Calculated properties

Calculations on the copper aluminum gallium oxide Cu2AlGaO4 (space group P2/m) (1 + 1 superlattice) with HSE06 hybrid DFT (remark: doubtful) yield a hole conductivity effective mass (directional harmonic mean) of 2.648 m_0.